Within SevenNet-0 (machine-learned potential), GaMgPd2 in P4/mmm, No. 123 is found to have an incompressibility of 124 GPa.
ordered Ba0.5Ca0.5Y2 in P4/mmm, No. 123 was studied in SevenNet-0 (machine-learned potential), where its incompressibility equals 26 GPa.
Sc2InAlN4 in C2/m was studied in PET-OMAD-S+D3(BJ) (machine-learned potential), where its incompressibility equals 207 GPa.
Within PBEsol, In2NbO8Ta in P2, No. 3 is found to have an incompressibility of 177 GPa.
BaCdSr3Zn in Amm2, No. 38 was studied in PBEsol, where its incompressibility equals 19 GPa.
Cd3Mg2Se6Zn in P1, No. 1 was studied in PET-OMat-S (machine-learned potential), where its incompressibility equals 45 GPa.
InNiRuSc in F-43m, No. 216 was studied in GAM, where its incompressibility equals 123 GPa.
Within HSE12s, IrTa2Ti in Fm-3m, No. 225 is found to have an incompressibility of 243 GPa.